Compound; Space group; System; Functional; Remark; Result
FeSi2; P4/mmm; -; mTASK; -; electronic density of states near the Fermi level (within about 0.4 eV) 0.339 states/eV per atom
CaCuAs; P31m; Ni replacing Cu (Ni(Cu)), 1 in 9; r²SCANh; doubtful: the moment doesn't fit the electron count, so bands are partly filled on this k-mesh; "computed gap between the highest occupied and lowest unoccupied levels 0.000 eV; net spin magnetic moment per cell 1.25 μB; maximum spin magnetic moment on a single atom 0.924 μB"
TaV2Co5; I4/mmm; (100) slab, 5.4 Å film; BEEF-vdW; -; net magnetization 0.3 μ_B/atom
BaAu4As2; C2/m; (100) slab, 12.0 Å film; rVV10; -; vacuum work function 4.1 eV
PtNiSb4; P2/m; -; DFT-HSE06; -; electronic density of states near the Fermi level (within about 0.2 eV) 0.273 states/eV per atom
Sn2GeSi2; P-1; -; optB88-vdW; -; electronic density of states near the Fermi level (within about 0.4 eV) 0.091 states/eV per atom
Pb2Cd2S3Te; Pm; Ga replacing Pb (Ga(Pb)) (4-fold site), 1 in 8; DFT-r2SCAN; -; "lattice parameter along the a axis 7.226 Å; length of lattice vector b 4.280 Å; c 7.653 Å; average distance from the impurity site to the 4 nearest atoms 2.441 Å; per-atom volume change ΔV/V_0 -2.537 %"
V6IrGa; Pm-3; Ge replacing Ga (Ge(Ga)), 1 in 4; rMS-RPBEl; doubtful: it includes the strain energy of another functional's geometry; substitution energy -0.4 eV
VMoO5; Cm; (010) slab, 7.4 Å film; DFT-r2SCAN; -; surface energy γ 0.8 J/m^2
LaRhNiP2; Cmme; Co replacing Ni (Co(Ni)), 1 in 6; DFT-PBEsol; -; electronic density of states near the Fermi level (within about 0.4 eV) 0.444 states/eV per atom
LiSbF6; R-3; (10-10) slab, 4.5 Å film; DFT-r2SCAN; -; surface energy γ 1.6 J/m^2
YHfPt6; P4/mmm; neutral vacancy on the Y sublattice (V(Y)), 32-atom cell, from the pure elements; AM05; doubtful: it includes the strain energy of another functional's geometry; formation energy E_f 6.2 eV
MgZrPdZn; F-43m; -; PET-OMat-S (machine-learned potential); -; bulk modulus B_0 103 GPa
IrNi4Zn5; P4/mmm; (110) slab, 8.3 Å film; DFT (LDA); -; vacuum work function 4.8 eV
PbB2O3F2; P31m; neutral vacancy on the F sublattice (V(F)), 24-atom cell; DFT-HSE06; -; "computed largest gap near E_F 4.606 eV; computed gap between the highest occupied and lowest unoccupied levels 0.781 eV; net spin magnetic moment per cell 1 μB; maximum spin magnetic moment on a single atom 0.086 μB"
Ba5Sr4; I4/mmm; -; DFT-r2SCAN; -; electronic density of states near the Fermi level (within about 0.4 eV) 1.418 states/eV per atom